First-principles data

Compound; Case; Functional; Remark; Energy of molecular adsorption, with negative values meaning bound [eV]
amorphous SiO2 with 4.1×10¹⁴ OH/cm²; "RuO4 adsorbed on a full inhibitor layer of butylphosphonic acid (bound by BuPO3H2 + OH* → PC4H10O3* + H2O; 3.4 per nm²), less one molecule per cell,, 1.45 nm² periodic slab model"; rev-vdW-DF2//r2SCAN+rVV10; "not checked against measurements; one patch of a glass that a learned potential made; the slab has a lower form"; -0.45